Computed values

formula	symmetry	system	functional	remark	result
RuTi	Pm-3m	Mo on Ti's site, rich limits set by the pure elements or spontaneous vacancies, ignoring other compounds	PBEsol on r2SCAN geometries	not checked against measurements	defect formation energy of dissolved Mo, Ru-rich chemical potentials, bulk Mo reference 0.45 eV; defect formation energy of dissolved Mo, Ti-rich chemical potentials, bulk Mo reference 1.96 eV
dissociative ionization of gas-phase CFBr₂ by electron impact to give CBr₂⁺ + F + 2e⁻	-	-	B2GP-PLYP-D3(BJ)//ωB97X-D3(BJ)	not checked against measurements	thermodynamic energy threshold E_thr at 0 K 12.88 eV
bare Mo(110)	-	bis(cyclopentadienyl)dihydridomolybdenum adsorbed on a full inhibitor layer of aniline (bound by aniline → C6H6N* + ½ H2; 2.6 per nm²), less one molecule per cell,, 1.54 nm² cell	optB88-vdW//r2SCAN+rVV10	not checked against measurements	molecular ΔE_ads (negative for binding) -2.09 eV
polar-oriented Al₀.₂₅Ga₀.₇₅N with Si₃N₄ overlayers	-	N atom (bonded to 1 Al at 1.81 Å and 2 Ga at 1.85 Å; 3.7 Å from the defect's centre; 1.0 Å into the Al0.25Ga0.75N from the interface at the N face (000-1) of Al0.25Ga0.75N) at an N vacancy (charge -1; 2.3 Å into the amorphous Si3N4 from the interface at the N face (000-1) of Al0.25Ga0.75N) in a stack	PBEsol ΔSCF on HSE06 geometries	atoms' shifts narrowly missed their lab check; one small model of the interface; includes a wider rearrangement of the stack; a bond of the stack has broken	N 1s BE shift (reference: mean line position inside defect-free Al₀.₂₅Ga₀.₇₅N) -1.69 eV; N 1s core-level shift in the initial-state approximation, relative to the average for atoms inside the Al₀.₂₅Ga₀.₇₅N in the absence of the defect -1.78 eV; total N 1s BE shift minus its initial-state part (ref. mean line inside defect-free Al₀.₂₅Ga₀.₇₅N) 0.09 eV
rammelsbergite (As₂Ni)	Pnnm, No. 58	relaxed using the r2SCAN functional, c the shortest axis and b the longest	hybrid DFT (HSE06)	-	ballistic conductance per unit area across the (111) plane 0.439 ×10¹⁵ S/m²
one Ta dopant at a first-layer Ir lattice site of the Ir(111) slab	-	-	r2SCAN+rVV10 on rescaled rev-vdW-DF2 geometries	the same calculation in rev-vdW-DF2 missed its lab check on pure metals	ΔE_sub (Ta from Ta(s), Ir to Ir(s)) -2.14 eV; E_seg (vs. equivalent site 4.4 Å deep, negative when this site is preferred) 0.25 eV
pseudomorphic Al₀.₂₅Ga₀.₇₅As layer on a GaAs(001) substrate	-	mean line of the regular Al atoms inside the Al0.25Ga0.75As in a stack	HSE06 ΔSCF	one small model of the interface; the alloy is an ordered stand-in	Al 2p binding energy relative to the GaAs VBM, calibrated to one measured peak 73.13 eV
rhombohedral LaAlO3	R-3c	Mg on Al's site next to N on O's site, charge +3, C1 symmetry, local vibrational mode: the 2nd highest of 2 found about its light atoms, mainly a stretch of O-N	DFT (r2SCAN)	its lab check passed, but had no case like this; the defect has a further local mode, which wasn't calculated	harmonic frequency 966 cm^-1; localised-mode wavenumber in the harmonic approximation for ¹⁵N rather than ¹⁴N on the defect's N site 947 cm^-1; harmonic wavenumber after ¹⁶O → ¹⁸O isotopic substitution of one oxygen atom 1.37 Å from the defect's nitrogen 949 cm^-1
surface reaction WHF₅(ads) + H(ads) → WF₅(ads) + H₂(ads) on W(110)	-	-	r2SCAN+rVV10//rev-vdW-DF2	this method puts whole depositions too far uphill	ΔE_rxn (species adsorbed separately) -0.03 eV
non-crystalline In₂O₃	-	metal atom (of those within 4 Å) whose 1s level changes most at an O vacancy (charge +2)	HSE06 ΔSCF on r2SCAN geometries	not checked against measurements; a learned potential made the glass; some sites aren't minima in HSE06; some sites include a lasting rearrangement of the glass	1σ width of the In 3d core-level shift (CLS) distribution for the 16 sites where that species is In 0.27 eV
non-crystalline InGaZnO₄	-	O atom (bonded to 2 In and 1 Ga; 3.03 Å from the defect) at interstitial H (charge -1; as H on metal; nearest metals Zn at 1.6 Å, Zn at 1.7 Å, Ga at 2.5 Å, Ga at 2.8 Å and In at 3.5 Å)	DFT (r2SCAN)	such values missed their lab check; a learned potential made the glass; usually not the lowest form at this charge; includes a lasting rearrangement of the glass	¹⁷O quadrupole coupling constant (C_Q) 5.50 MHz; electric field gradient asymmetry parameter 0.31
cation–anion co-doped tetragonal Hf₀.₅Zr₀.₅O₂ (P42/nmc) with Al on 3.12% of cation sites and F on 1.56% of anion sites	-	zero external stress, random alloy modelled by one Zr₁₆Hf₁₅AlO₆₃F SQS	r2SCAN+rVV10	-	V/N_cation 33.23 Å³
single gas-phase pair of neutral H and Ga atoms	-	lowest-energy electronic solution found, vs. two non-interacting atoms	scalar-relativistic PBE0	not checked against measurements	interatomic potential at 0.05 Å 6095.1 eV; interatomic potential at 0.07 Å 3831.1 eV; interatomic potential at 0.1 Å 2254.2 eV; interatomic potential at 0.125 Å 1580.8 eV; interatomic potential at 0.15 Å 1160.0 eV; interatomic potential at 0.2 Å 672.7 eV
Ca and Zr co-doped wurtzite GaN (8.33% and 8.33% of cation sites, respectively)	-	(0001) film, +2% biaxial strain, one Ga₄₀Ca₄Zr₄N₄₈ SQS	DFT (LDA)	the same calculation in r2SCAN+rVV10 missed its lab check	optical dielectric constant normal to the c-axis 6.26; optical dielectric constant along the c-axis 6.35
amorphous multicomponent oxide with In, Ga and Zn cations in a mole ratio of 1:3:6	-	O atom (neighbours Zn at 1.86 Å (which has 3 O), Ga at 1.89 Å (4 O), Zn at 1.95 Å (3 O), Zn at 2.17 Å (3 O); 2.7 Å from the defect) at an O vacancy (charge 0; the missing O was bonded to 1 Ga and 2 Zn; nearest metals Zn at 1.6 Å, Ga at 1.6 Å, Zn at 2.2 Å, Zn at 2.6 Å and Ga at 3.3 Å)	HSE06 ΔSCF on r2SCAN geometries	not checked against measurements; a learned potential made the glass	O 1s core-level binding energy shift relative to the O average in the defect-free film 0.55 eV
GaCl₃ adsorption complex on clean Cu(111)	-	coverage 1.14 per nm², reacted: split into GaCl (on Cu) and 2 × Cl (on Cu), 2 Ga-Cl bonds opened	vdW-DF2	the same calculation in r2SCAN+rVV10 missed its lab check; counts from the monomer, though the vapour can be largely dimers	ΔE_ads, reactive, from the gas phase (exothermic < 0) -1.40 eV
zinc-blende Ge₀.₅Si₀.₅	-	palladium at the silicon position, ordered structure, neutral defects at 1 × 10²⁰ cm⁻³, 300 K, RTA	r2SCAN + T-matrix and Boltzmann transport	this method missed its lab check; may not be converged in the phonon mesh; rough, as its electronic state depends on the k-points; the real, disordered material conducts heat much less well; rough, as an atom is too loosely held to be harmonic	phonon frequency at 50% cumulative lattice thermal conductivity 3.4 THz; phonon mean-free-path threshold below which 50% of heat conduction occurs 29 nm
B-Nb2O5	C2/c	Ga on Nb's site	r2SCAN with HSE06 band edges + a polaron self-interaction correction	a charge may not be stable; the host's gap is unsure; the carriers probably lie mostly on the host's atoms	(0/-1) level relative to the valence band maximum 1.05 eV; (0/-1) level's depth below the conduction band minimum 3.01 eV; (-1/-2) level relative to the valence band maximum 1.15 eV; (-1/-2) level's depth below the conduction band minimum 2.92 eV
O-precovered Rh(111) (6.0 × 10¹⁴ O cm⁻²): O₂* → 2 O*	-	1.01 nm² surface supercell	harmonic transition-state theory on r2SCAN+rVV10//rev-vdW-DF2	the same calculation in rev-vdW-DF2 missed its lab check on clean surfaces' barriers; the slab's lower magnetic state isn't used	decadic logarithm of the forward rate coefficient in s⁻¹ at 200 °C 7.3; decadic logarithm of the forward rate coefficient in s⁻¹ at 300 °C 8.3; decadic logarithm of the forward rate coefficient in s⁻¹ at 400 °C 9.0; lg(k_rev/s⁻¹) at 300 °C, site-normalised, unit coverages -10.4
a-GaZnO (Ga:Zn = 1:1)	-	Ga atom (neighbours O at 1.82, 1.85 and 1.94 Å; H at 1.64 Å; nearest metal Ga at 2.92 Å; 1.64 Å from the defect) at an O vacancy holding one H (charge 0; as H on metal; the missing O was bonded to 2 Ga and 1 Zn; nearest metals Ga at 1.8 Å, Zn at 2.0 Å, Ga at 2.9 Å, Zn at 3.0 Å and Zn at 3.1 Å)	HSE06 on r2SCAN geometries	not checked against measurements; a learned potential made the glass; this method's Ga and In couplings were 30 to 70% too small in two measured radicals; the isotropic part lacks core polarization; this form is never the stable one in HSE06	A_iso(⁶⁹Ga) 111 MHz; ⁶⁹Ga principal HFCC (smallest in magnitude) 105 MHz; intermediate-magnitude principal value of the ⁶⁹Ga hyperfine tensor 105 MHz; ⁶⁹Ga hyperfine tensor eigenvalue of greatest magnitude 123 MHz
VCl + Cl channel of gas-phase VCl₂ dissociation	-	-	CCSD(T)//ωB97X-D3(BJ)	not checked against measurements	bond dissociation energy (BDE) at 0 K 4.99 eV
the gas-phase reaction Al(N(CH3)2)I2 → AlI2 + N(CH3)2	-	-	rev-vdW-DF2//PBE0-D3(BJ)	not checked against measurements	ΔH_rxn at 298 K 344.9 kJ mol⁻¹
the reaction SiCl2I* → SiClI* + Cl* on Si-terminated Mo3Si(110)	-	-	harmonic transition-state theory on r2SCAN+rVV10//rev-vdW-DF2	the same calculation in rev-vdW-DF2 missed its lab check on barriers	decadic logarithm of the forward rate coefficient in s⁻¹ at 200 °C 8.5; decadic logarithm of the forward rate coefficient in s⁻¹ at 300 °C 9.3; decadic logarithm of the forward rate coefficient in s⁻¹ at 400 °C 9.8; lg(k_rev/s⁻¹) at 300 °C, site-normalised, unit coverages 10.1
the gas-phase reaction [LuH3]2 → 2 LuH3	-	-	CCSD(T)//PBE0-D3(BJ)	not checked against measurements	dissociation enthalpy ΔH at 298 K 260.8 kJ mol⁻¹